{"formula": "gaseous FeBr2", "case": "name: iron dibromide", "xc": "CCSD(T)//ωB97X-D3(BJ)", "remark": "not checked against measurements", "vertical ionization energy [eV]": 9.87, "adiabatic ionization energy [eV]": 9.73, "vertical electron affinity [eV]": 2.09, "adiabatic electron affinity [eV]": 2.10, "anion vertical detachment energy [eV]": 2.14}
{"formula": "Cu(111) (clean surface)", "case": "reaction HfCp(NMe2)3 → C11H22HfN3* + H* (by C-H scission; HfCp(NMe2)3 = (cyclopentadienyl)tris(dimethylamido)hafnium) at a full inhibitor layer of CF3COOH (bound by CF3COOH → C2O2F3* + ½ H2; 6.1 per nm²), less one molecule per cell,, 1.48 nm² surface unit cell, gas-phase pressure of 10 Pa", "xc": "transition-state theory on r²SCAN+rVV10", "remark": "not checked against measurements; an unconfirmed saddle; the inhibitors move aside, over an unknown barrier; with estimated vibrations", "log10 of the reaction probability per collision (250 °C)": -5.2}
{"formula": "beta-Ga2O3", "sg": "C2/m", "case": "N on O's site, threefold (two tetrahedral Ga neighbors) O site, neutral, 1 unpaired electron, 1e20 defects/cm³", "xc": "r²SCAN + T-matrix and Boltzmann transport", "remark": "this method missed its lab check; leaves out scattering by the defect's spin or reorientation; the longest shear waves are probably too slow", "mean phonon-defect scattering rate (1 THz) [ns⁻¹]": 0.024}
{"formula": "W(110) (clean surface)", "case": "Mo(CO)6 adsorbed on a full inhibitor layer of N,N-dimethylaniline (bound by PhNMe2 → C8H10N* + ½ H2; 2.0 per nm²), less one molecule per cell,, A = 1.48 nm² per cell", "xc": "optB88-vdW//r²SCAN+rVV10", "remark": "not checked against measurements; the adsorbed molecule has taken so much charge that it has all but reacted", "molecular adsorption energy (negative if bound) [eV]": -4.51}
{"formula": "surface reaction Ru(CH2CHCH2)(CH2CHCH)_ads → Ru(CH2CHCH2)_ads + CH2CHCH_ads over Ru(0001)", "xc": "optB88-vdW//rev-vdW-DF2", "remark": "this method puts whole depositions too far uphill", "reaction energy (each species adsorbed separately) [eV]": 0.12}
{"formula": "MeCp-precovered Ir(111) (1.9 ligands/nm²) with adsorbed COOH", "case": "in-plane cell area 1.61 nm²", "xc": "optB88-vdW//rev-vdW-DF2", "remark": "the same calculation in rev-vdW-DF2 missed its lab check on clean surfaces", "formation energy (against H2O(g), CH4(g) and H2(g)) [eV]": 0.89}
{"formula": "one W atom on free-standing monolayer h-BN with a six-atom hole (one ring) whose 6 rim atoms each carry one H", "xc": "RPBE on r²SCAN+rVV10 geometries", "remark": "the same calculation in r2SCAN+rVV10 missed its lab check; the top is a crossing of two electronic states", "energy relative to the free atom (at the transition state for passing through) [eV]": 0.21, "energy relative to an adatom on the pristine sheet (at the transition state for passing through) [eV]": 0.09}
{"formula": "loss of one H atom from adsorbed CCHCHCHC to the Co(0001) surface, leaving CCHCCHC* and H*", "xc": "harmonic transition-state theory on r²SCAN+rVV10//rev-vdW-DF2", "remark": "the same calculation in rev-vdW-DF2 missed its lab check on barriers; its magnetic state may differ from rev-vdW-DF2's", "log10 of the forward rate constant in s⁻¹ (200 °C)": 0.4, "log10 of the forward rate constant in s⁻¹ (300 °C)": 2.6, "log10 of the forward rate constant in s⁻¹ (400 °C)": 4.1, "log10 of the backward rate constant in s⁻¹ (300 °C, per site at unit coverages)": 8.2}
{"formula": "adsorbate-free Mo(110) surface", "case": "ordered monolayer of the amine C4H11N (R-NH2 → RNH2*, R = butyl), 2-molecule cell, 4.09 molecules/nm²", "xc": "r²SCAN+rVV10 on rev-vdW-DF2 geometries", "remark": "this kind of calculation missed its lab check; such changes were mostly too negative", "change in work function on coating [eV]": -2.61}
{"formula": "SiH3N(CH3)2* → N(CH3)2* + SiH3* step on ruthenium/silicon-terminated CsCl-type RuSi(110)", "xc": "rev-vdW-DF2", "remark": "the saddle has no imaginary mode on a rigid slab; it probably has a faster way to split", "N-Si distance in the transition state (breaking bond) [Å]": 3.60, "net Bader charge on the adsorbate in the transition state [e]": -0.58, "zero-point correction to the forward barrier [eV]": -0.08}
{"formula": "(H2)_i in a-InGaZnO4", "xc": "r2SCAN meta-GGA", "remark": "a learned potential made the glass; not checked against measurements", "standard deviation over sites beside voids of the lowest single-hop barrier (charge 0, from H2 to one H on metal and a hydroxyl) [eV]": 0.12, "standard deviation over sites beside voids of the lowest single-hop barrier (charge 0, H2 moves to another place) [eV]": 0.50}
{"formula": "Sr2PbGe2", "sg": "Cmmm", "case": "r²SCAN meta-GGA geometry, axes labelled b, c, a from longest to shortest", "xc": "PBEsol + Boltzmann transport with a constant relaxation time", "remark": "the same calculation in r2SCAN missed its lab check on Hall coefficients for a constant mean free path; a component's sign depends on the scattering that is assumed", "ordinary weak-field Hall coefficient at 295 K (negative if electron-like) (field along a) [×10⁻¹⁰ m³/C]": 0.898, "ordinary weak-field Hall coefficient at 295 K (negative if electron-like) (field along b) [×10⁻¹⁰ m³/C]": -0.615, "ordinary weak-field Hall coefficient at 295 K (negative if electron-like) (field along c) [×10⁻¹⁰ m³/C]": 3.23, "ordinary weak-field Hall coefficient at 295 K (negative if electron-like) (averaged over directions) [×10⁻¹⁰ m³/C]": 1.17}
{"formula": "the aqueous conversion of [WO3(H2SiO4)]²⁻ (distorted trigonal bipyramidal, singlet, ligand bound by 2 O, protonated at O ×2) to [WO3(H3SiO4)(OH)]²⁻ (trigonal bipyramidal, singlet, ligand bound by 1 O, protonated at O ×3)", "case": "balanced by liquid water; ligand, in any protonation state: silicate", "xc": "LC-ωPBE-D3(BJ)/SMD//B3LYP-D4 with no outer waters", "remark": "not checked against measurements", "standard Gibbs energy change at 25 °C [kJ/mol]": 6.3}
{"formula": "second intermediate in the aqueous cleavage of the Si-N bond of SiH(NH2)2-NHSiH3 (a cluster model of hydrogen-rich nitride or polysilazane) by F⁻", "case": "3 further explicit waters, etchant at 1 mol/L, associative path; at this point: adduct", "xc": "B3LYP-D4/C-PCM", "Si-N distance (bond to the leaving group) [Å]": 2.058, "Si-F distance (new bond) [Å]": 1.726, "angle between the new bond and the bond to the leaving group [degrees]": 176}
{"formula": "isolated neutral He–Xe atom pair", "case": "lowest electronic state obtained, classical binary collision, repulsive part of the potential only, helium on xenon at rest, incident energy in the lab frame", "xc": "scalar-relativistic r²SCAN", "remark": "this method missed its lab check on noble gases' repulsion below 80 eV", "nuclear stopping cross section (at 103 eV) [eV Å²]": 12.1, "nuclear stopping cross section (at 309 eV) [eV Å²]": 17.8, "nuclear stopping cross section (at 1030 eV) [eV Å²]": 23.0, "nuclear stopping cross section (at 3091 eV) [eV Å²]": 25.5}
{"formula": "V_N near the SiO2/GaN interface on the polar faces of GaN", "case": "3.9 Å into the GaN from interface 1 (Ga-face (0001) GaN against SiO2), site bonded to 4 Ga", "xc": "TASK", "remark": "one site in one model; the same calculation in HSE06 missed its lab check", "transition level above valence band of GaN (+1/0) [eV]": 2.42, "transition level above valence band of GaN (0/-1) [eV]": 2.34}
{"formula": "a-InGaZnO (In:Ga:Zn = 5:1:6)", "case": "Ga atom (bonded to 4 O; 3.57 Å from the defect) at an O vacancy holding one H (charge -1; as H on metal; the missing O was bonded to 2 In and 2 Zn; nearest metals Zn at 2.0 Å, Zn at 2.1 Å, In at 2.1 Å, In at 2.3 Å and In at 3.7 Å)", "xc": "r2SCAN meta-GGA", "remark": "not checked against measurements; a learned potential made the glass; metals trap two of the electrons, and in HSE06 such forms are almost never as stable as charge +1; includes a lasting rearrangement of the glass; without the cell's charged background, about 0.2 eV higher per unit of positive charge; with the core hole its sign may differ", "initial-state Ga 1s binding-energy shift (relative to its element's mean in the defect-free film) [eV]": -0.16, "initial-state Ga 1s binding-energy shift (relative to the same atom without the defect) [eV]": -0.07}
{"formula": "4H-silicon carbide", "sg": "P63mc", "case": "O–P defect pair (O_i–P_Si), 4H polytype, charge +1, on the Si site with 4 C at 1.88 to 1.89 Å and the C site with 4 Si at 1.88 to 1.90 Å, atom: C with 1 O at 1.40 Å, 1 P at 1.78 Å and 2 Si at 1.87 to 1.91 Å, 1.4 Å from the defect", "xc": "HSE06 ΔSCF on r²SCAN geometries", "remark": "such values missed their lab check", "core-level C 1s binding-energy shift (relative to the same site in the perfect crystal) [eV]": 2.19, "core-level C 1s binding-energy shift (relative to the mean over C's sites in the perfect crystal) [eV]": 2.17}
{"formula": "tBuOH adsorbed on fluorinated α-Al2O3(0001), with 15.3 bridging F per nm²", "case": "non-dissociative adsorption, θ = 0.73 nm⁻²", "xc": "r²SCAN+rVV10", "net Bader charge on the adsorbate [e]": 0.03, "vacuum level shift on adsorption [eV]": -0.38}
{"formula": "ZrNiAl-type HfRuP", "case": "after r2SCAN structural relaxation", "xc": "r²SCAN+SOC", "ballistic conductance per area (across the (0001) plane) [×10¹⁵ S/m²]": 0.696, "ballistic conductance per area (across the (10-10) plane) [×10¹⁵ S/m²]": 0.265, "ballistic conductance per area (across the (11-20) plane) [×10¹⁵ S/m²]": 0.265, "ballistic conductance per area (across the (10-11) plane) [×10¹⁵ S/m²]": 0.610}
{"formula": "bare Si(100), with buckled dimers (p(2×2)) versus amorphous Si2N2O with 1.7 NH2, 3.4 OH and 3.4 NH per nm²", "case": "initial uptake of PH3 with no inhibitor, precursor supplied at 10 Pa", "xc": "transition-state theory on r²SCAN+rVV10 (no better than guessing on published processes)", "remark": "this method missed its lab check on sticking probabilities; first steps on ideal surfaces, not a film's selectivity; one patch of a glass that a learned potential made; the limits are for a further step that takes 1 s or no time; the slab has a lower form; this approach missed its lab check on selectivity; uptake on bare Si may be too low", "lower limit of log10 of the uptake rate on bare Si over that on Si2N2O (400 °C)": 15.5, "lower limit of log10 of the uptake rate on bare Si over that on Si2N2O (500 °C)": 12.4, "lower limit of log10 of the uptake rate on bare Si over that on Si2N2O (600 °C)": 9.5, "upper limit of log10 of the uptake rate on bare Si over that on Si2N2O (400 °C)": 18.5, "upper limit of log10 of the uptake rate on bare Si over that on Si2N2O (500 °C)": 17.8, "upper limit of log10 of the uptake rate on bare Si over that on Si2N2O (600 °C)": 16.2}
{"formula": "gas-phase oxidative addition WCp2 + HCl → WHCp2Cl", "xc": "ωB97X-D3(BJ)", "activation entropy at 298 K and 1 bar (from separated reactants, singlet path) [J/(mol K)]": -161.0, "zero-point contribution to the activation enthalpy (from separated reactants, singlet path) [kJ/mol]": 8.6}
{"formula": "beta-Si3N4", "sg": "P63/m", "case": "Mn migration by the interstitial mechanism, path: the lowest for long-range travel along one line, charge 0", "xc": "HSE06 hybrid DFT", "remark": "the supercell may bias an open shell's anisotropy; not checked against measurements", "slope of the migration barrier with tensile biaxial strain in the (001) plane [meV/%]": -70, "slope of the migration barrier with tensile strain under uniaxial stress along [100] (minimum over orientations) [meV/%]": -59, "slope of the migration barrier with tensile strain under uniaxial stress along [100] (maximum over orientations) [meV/%]": 1}
{"formula": "interstitial Pt in amorphous Pd78Cu6Si16", "case": "relaxed from the largest voids, site-averaged", "xc": "r2SCAN meta-GGA", "remark": "a learned potential made the glass", "Bader charge of Pt (at rest) [e]": -0.64, "Bader volume of Pt (at rest) [Å³]": 18.2, "magnetic moment of Pt (at rest) [μB]": 0.0, "distance from Pt to its nearest atom (at rest) [Å]": 2.38}
{"formula": "gaseous BeO", "case": "name: beryllium monoxide", "xc": "ωB97M-V//ωB97X-D3(BJ)", "Be 2s share of the extra electron's orbital in the relaxed anion [%]": 68, "O 2p share of the extra electron's orbital in the relaxed anion [%]": 6, "share of the extra electron's orbital in the relaxed anion that lies outside the free atoms' occupied shells [%]": 24, "root-mean-square radius of the extra electron's orbital in the relaxed anion [Å]": 1.9}
{"formula": "gaseous SiH3(SMe)", "case": "name: (methanethiolato)silane", "xc": "ωB97X-D3(BJ)", "Si-H distance (center to ligand) [Å]": 1.480, "Si-S distance [Å]": 2.119, "smallest H-Si-H angle [degrees]": 108, "largest H-Si-H angle [degrees]": 110, "smallest H-Si-S angle [degrees]": 107, "largest H-Si-S angle [degrees]": 111}
{"formula": "SiClI3* → SiClI2* + I* step on the Si-terminated RhSi(011) slab (MnP prototype, axes b < a < c)", "xc": "RPBE//rev-vdW-DF2", "remark": "a reactant or product has no intact minimum; further bonds break past the saddle; the top lies below the separated reactants or products", "energy of the transition state relative to the gas-phase reactant [eV]": 0.34}
{"formula": "La-doped zinc-blende AlN (8.33% of cations replaced)", "case": "unstressed, disorder represented by a single Al44La4N48 quasirandom cell", "xc": "r²SCAN+rVV10", "mean Bader charge of Al [e]": 2.48, "mean Bader charge of La [e]": 1.79, "mean Bader charge of N [e]": -2.43}
{"formula": "rhodium monotelluride", "sg": "P63/mmc", "case": "single-crystalline, specularity parameter p = 0, average over crystal orientations", "xc": "r²SCAN + a Boltzmann size-effect model", "remark": "not checked against measurements; its bulk resistivity comes from a calculation that missed its lab check", "thin-film resistivity at 295 K (5 nm thick) [μΩ cm]": 36.2, "thin-film resistivity at 295 K (10 nm thick) [μΩ cm]": 30.6, "thin-film resistivity at 295 K (20 nm thick) [μΩ cm]": 27.8, "thin-film resistivity at 295 K (50 nm thick) [μΩ cm]": 26.3}
{"formula": "the gas-phase dissociative ionization e⁻ + Fe(CO)4(CNMe) → Fe(CO)4⁺ + CNMe + 2 e⁻", "case": "CNMe: methyl isocyanide", "xc": "PBE0-D3(BJ)//ωB97X-D3(BJ)", "remark": "the double hybrid and the other functionals disagree; a ground state's spin is unsure", "thermochemical threshold energy at 0 K [eV]": 9.09}
{"formula": "gas-phase dissociation BCl2(NEtMe) → BCl(NEtMe) + Cl", "xc": "B2GP-PLYP-D3(BJ)//ωB97X-D3(BJ)", "remark": "not checked against measurements", "bond dissociation energy at 0 K [eV]": 5.09}
{"formula": "Si2N2O", "sg": "Cmc21", "case": "Fe on Si's site, charge 0, spin 2, about C1 symmetry, nucleus: N with 2 Si at 1.73 Å and 1 Fe at 1.81 Å, 1.81 Å from the atom with the most spin", "xc": "HSE06 hybrid DFT", "principal ¹⁴N hyperfine value (smallest in size) [MHz]": 3.22, "principal ¹⁴N hyperfine value (middle in size) [MHz]": -3.87, "principal ¹⁴N hyperfine value (largest in size) [MHz]": 7.47, "core-polarization part of the isotropic ¹⁴N hyperfine coupling [MHz]": 0.82}